Calculated properties

transition-state theory on HSE06-D3(BJ)//r²SCAN+rVV10 gives the reaction O-[C5H13O2Si]* + HfCp(NMe2)3 → O-Hf(C5H5)(NMe2)2* + [C5H13O2Si]NMe2 (HfCp(NMe2)3 = (cyclopentadienyl)tris(dimethylamido)hafnium) at a full inhibitor layer of trimethoxy(propyl)silane (bound by Si(nPr)(OMe)3 + H* → SiC5H13O2* + CH4O; 2.8 per nm²), less one molecule per cell, on amorphous SiO2 surface bearing 4.1 OH groups per nm² (cell footprint 1.45 nm², gas pressure set to 10 Pa) (remark: not checked against measurements; an unconfirmed saddle; one patch of a glass that a learned potential made; the separated products may be too high; the slab has a lower form; with estimated vibrations) a common logarithm of the net per-site reaction rate in s⁻¹ at 150 °C, competition from other reactions ignored of -28.7, a common logarithm of the net per-site reaction rate in s⁻¹ at 250 °C, competition from other reactions ignored of -24.2 and a common logarithm of the net per-site reaction rate in s⁻¹ at 350 °C, competition from other reactions ignored of -21.1. rev-vdW-DF2//r²SCAN+rVV10 gives the reaction Mg* + F* + Hacac(g) → Mg(acac)* + HF(g) at a top Mg atom (originally bonded to 5 F) on MgF2(110) slab (lateral cell area of 1.58 nm²) (remark: not checked against measurements) a ΔE of ligand uptake of -0.22 eV. a mean-field microkinetic model on rev-vdW-DF2 (worse than guessing on published processes) gives thermal atomic layer deposition of RhSi from Rh(CH2CHCH2)3 and then SiH4 on the silicon-terminated RhSi(011) surface (MnP structure, b < a < c) (doses: 10 Pa for 2 s then 100 Pa for 10 s, with 5 s purges) (remark: this model missed its lab check; growth from the precursor alone may be false; the precursor already loosens a ligand as it lands; the model has no sink for the precursor's carbon, so any that stays limits growth; no sign that the precursor is stable; rests on which adsorbates are assumed to crowd each other; the precursor may go on decomposing, so the real window may end far lower; the film may be impure) an upper edge of the ALD window within the scanned range of 50 to 400 °C of 300 °C. r²SCAN+rVV10 gives a surface Ru atom (bonded to 9 Ru, and to N of the adsorbate; 0.1 Å above the adsorbate-free surface's top heavy atom; one of 4 alike) beside the adsorbed product of the step N2H4 → NH2* + NH2* (N2H4 dissociates at its N-N bond) on clean Ru(0001) surface (0.99 nm⁻² coverage) (remark: the product may have lower forms) a shortest Ru–Ru bond length of 2.60 angstrom, a longest Ru–Ru bond of 2.79 angstrom and a distance from surface Ru to the bonded N atom of the adsorbate of 2.11 angstrom. PBE0-D3(BJ) gives the gas-phase reaction Al(NEtMe)3 + H2O → Al(NEtMe)2(OH) + HNEtMe an absolute wavenumber of the transition state's imaginary normal mode of 227 cm^-1, a breaking O-H bond length in the transition state of 1.057 angstrom, a breaking Al-N bond length in the transition state of 1.890 angstrom, a d(N-H) of the forming bond in the transition state of 1.606 angstrom and a d(Al-O) of the forming bond in the transition state of 1.963 angstrom. PBE0-D3(BJ)//ωB97X-D3(BJ) predicts that the gas-phase ion-pair formation e⁻ + SiCl3(Me-amd) → SiCl3⁻ + Me-amd⁺ (rearranged) + e⁻ (Me-amd: N,N'-dimethylacetamidinato) (remark: not checked against measurements) has a 0 K thermochemical limit for the reaction of 9.60 eV. r2SCAN gives interstitial molybdenum (Mo_{i}) in sapphire (Al2O3) (remark: the guest may have taken a host atom's site; may be far off, from a poor partition) a net atomic charge of Mo from Bader analysis, defect charge state +5 of 2.65 e, a net atomic charge of Mo from Bader analysis, defect charge state +4 of 2.32 e and a net atomic charge of Mo from Bader analysis, defect charge state +3 of 1.90 e. DD-RSH-CAM gives hafnium replacing lanthanum (Hf_{La}) in hexagonal La2O3 (#164) (remark: this charge state isn't settled) a r_min(Hf–O), charge state q = +1 of 2.13 angstrom, an off-centre displacement of the Hf atom at charge +1 of 0.23 angstrom, a r_min(Hf–O), charge state q = -1 of 2.03 angstrom and an off-centre displacement of the Hf atom at charge -1 of 0.70 angstrom. harmonic transition-state theory on rev-vdW-DF2 gives SiHI2* → SiHI* + I* on the Si-terminated tetragonal MoSi2(112) surface (remark: this method missed its lab check on barriers) a 200 °C forward rate constant, log10(k/s⁻¹) of 12.3, a 300 °C forward rate constant, log10(k/s⁻¹) of 12.3, a 400 °C forward rate constant, log10(k/s⁻¹) of 12.3 and a log10 of the site-normalized backward rate constant in s⁻¹ at unit coverages, 300 °C of 8.0. ωB97X-D3(BJ) predicts that gaseous GaHEt2 (name: diethylhydridogallium) has a ZPE of 3.711 eV. r²SCAN-D4//ωB97X-D3(BJ) predicts that the gas-phase dissociative ionization e⁻ + AsH2Me → AsH2 + CH3⁺ + 2 e⁻ (remark: not checked against measurements) has a 0 K thermochemical limit for the reaction of 12.59 eV. HSE06-D3(BJ)//r²SCAN+rVV10 gives the reaction Si2H6(g) + H* → Si2H5* + H2(g) (exchange with a surface group; the molecule's Si atom gives one of its own H atoms to the leaving group, and takes the surface's) at a surface Ge atom next to Si on H-passivated Si(001)-(2×1) (2.36 nm² slab cell) (remark: not checked against measurements) an E_ads of the unreacted molecule (negative = bound) of -0.53 eV, an energy of reaction between isolated reactants and isolated products of -0.61 eV, an energy of reaction from isolated reactants to adsorbed products, before any product desorbs of -0.69 eV and an energy needed to release the adsorbed product into the gas phase of 0.07 eV. r²SCAN+rVV10 gives an isolated HfO2(111) slab of 5 cation planes built from the cubic P-43m phase (surface loading of 2 H2O for every 44 Å² of each face) (remark: not checked against measurements; the film left that phase as it relaxed, and what it became depends on the search; sensitive to the arrangement of H) a ⟨dM–O⟩ for μ_3-O at the lower-E_vac surface of 2.12 angstrom, an avg. O Bader charge (bound to 3 cations, lower-E_vac face) of -1.33 e, a ⟨dM–O⟩ for μ_4-O at the lower-E_vac surface of 2.24 angstrom, an avg. O Bader charge (bound to 4 cations, lower-E_vac face) of -1.35 e, an average cation–OH bond length for OH coordinated to 1 cation on the lower-vacuum-level face of 2.01 angstrom and a mean net charge per OH from Bader analysis (bound to 1 cation, lower-vacuum-level face) of -0.66 e. HSE06 predicts that polar orthorhombic (Pca21) HfO2 with Al on 6.25% of the cation sites, Ti on 3.12% of the cation sites and compensating vacancies on 1.56% of the O sites (stress-free, one quasi-random Hf29Al2TiO63 cell) (remark: not checked against measurements) has a lattice parameter a of 5.252 angstrom, a cell length b of 4.999 angstrom and a c-axis lattice constant of 5.046 angstrom. r2SCAN gives the vacancy–vacancy complex (V_{Al}–V_{O}) in rhombohedral LaAlO3 (#167) (most stable geometry for each charge state) (remark: rough, as the host's stress is far from linear; not checked against measurements) a pressure derivative of the (-1/-2) level position above the valence-band maximum of 7 meV/GPa and a shift per unit pressure of the (-1/-2) trap depth measured from the conduction band edge, EC − ET of -13 meV/GPa. r²SCAN-D4//ωB97X-D3(BJ) gives the electron-impact fragmentation of MoH5 gas into a rearranged MoH4⁺ cation and the atomic anion H⁻ (remark: not checked against measurements) a 0 K thermochemical limit for the reaction of 9.50 eV. transition-state theory on optB88-vdW//r²SCAN+rVV10 gives the reaction [CH3O3S]* + Ru(tmm)(CO)3 → [CH3O3S]Ru(tmm)(CO)2* + CO (Ru(tmm)(CO)3 = tricarbonyl(trimethylenemethane)ruthenium) at a full inhibitor layer of methanesulfonic acid (bound by MeSO3H → CH3SO3* + ½ H2; 5.4 per nm²), less one molecule per cell, on clean Cu(111) surface (cell footprint 1.48 nm², gas pressure set to 10 Pa) (remark: not checked against measurements; the reference layer relaxed to a lower form; with estimated vibrations) a common logarithm of the net per-site reaction rate in s⁻¹ at 150 °C, competition from other reactions ignored of -12.5, a common logarithm of the net per-site reaction rate in s⁻¹ at 250 °C, competition from other reactions ignored of -10.3 and a common logarithm of the net per-site reaction rate in s⁻¹ at 350 °C, competition from other reactions ignored of -8.7. HSE06 on r²SCAN+rVV10 geometries predicts that polar orthorhombic HfO2 (space group 29) with a cation-site Ce fraction of 6.25% ((111) film, biaxial strain ε = +1%, one Hf30Ce2O64 quasirandom cell, lowest-lying unconstrained +P to −P path found, 32 f.u.) (remark: not checked against measurements) has a polarisation switching barrier of 69.3 meV per formula unit. r²SCAN+rVV10 predicts that the etch step (*Si)2(*SiF)Si• + SF6(g) → (*Si)2(*SiF)SiF + SF5(g) (the dangling bond taking F from SF6) on Si(100)-(2×1) passivated with one F per dimer atom (two per dimer) (lateral cell area of 1.18 nm²) (remark: this method missed its lab check on barriers; its electronic state is in doubt; semilocal DFT tends to lower or remove radicals' barriers) has an activation energy of the reverse reaction, measured from the adsorbed products of 1.92 eV. r²SCAN+rVV10 with PBEsol's Born charges and ε∞ predicts that N-substituted SrHfO3 perovskite (2 N replacing O, 1 O vacancy, 8-f.u. cell) (stress-free P1 cell, most stable ordering found, pseudocubic frame with a ≤ b ≤ c, single-domain state at 0 K, strain held fixed) (remark: this method missed its lab check) has an average static dielectric constant of 26.8, an a-axis static dielectric constant of 27.0, a b-axis static k value of 27.7 and a c-axis static dielectric constant of 25.7. ωB97X-D3(BJ) predicts that the gas-phase reaction CoCp(CO)2 + Si(CH3)(OSiH3)3 → Co(CH3)(CO)2 + Si(OSiH3)3(cyclo[CHCHCHCHCH]) (second reactant: a molecular model of a methyl; surface modeled: a low-k organosilicate) has a reacting Co-C bond length in reactant 1 of 2.06 angstrom, a Mayer bond index for the Co-C bond that reacts in the first reactant of 2.08, a Co partial charge in the first reactant (Hirshfeld scheme) of 0.00 e, a r(Si-C) for the reacting bond of reactant 2 of 1.84 angstrom, a Si–C Mayer bond order in the second reactant (reacting bond) of 1.22 and a Hirshfeld stockholder charge on the Si atom where the second reactant reacts of 0.57 e. PBEsol + Boltzmann transport predicts that L12 Al3Zr(111) under a thin melt-quenched TiN layer (layer coverage 43 nm⁻², mean over 2 configurations, surface supercell area 116 Å²) (remark: the same calculation in r2SCAN missed its lab check on pure metals; a learned potential made the layer; so thin a layer can crystallize, which makes the result depend on the cell; a wider cell would probably scatter more; a lower electronic state was found but not used) has a surface diffuseness 1 − p (0 = fully specular) of 0.651 and a one surface's contribution to (ρ − ρ0)d in a thick film of 11.21 μΩ cm nm. r2SCAN predicts that LaCuSb2 (P4/nmm) (r2SCAN structure) (remark: without dispersion, so weakly bound layers or chains may lie too far apart) has a (ρ₀λ)_a, constant mean free path of 15.5 ×10⁻¹⁶ Ω m², a resistivity–mean free path product for transport along c, constant-λ approximation of 126 ×10⁻¹⁶ Ω m² and a ρ·λ (constant-MFP model, with ρ taken as 3/Tr σ) of 21.9 ×10⁻¹⁶ Ω m². r²SCAN-D4//ωB97X-D3(BJ) predicts that electron-impact cracking of Co(CO)4 gas to Co(CO)3⁺ + CO + 2e⁻ (remark: not checked against measurements) has a 0 K thermochemical limit for the reaction of 9.37 eV.